{"compound": "V₈WMo₄", "space_group": "Cm", "method": "r²SCAN", "EFG tensor eigenvalue Vzz for W [×10²¹ V/m²]": -2.53, "tungsten electric field gradient (EFG) asymmetry parameter": 0.55}
{"compound": "LaNi₂B₂C", "space_group": "I4/mmm", "method": "r²SCAN", "EFG tensor eigenvalue Vzz for C [×10²¹ V/m²]": -2.15, "carbon electric field gradient (EFG) asymmetry parameter": 0.00}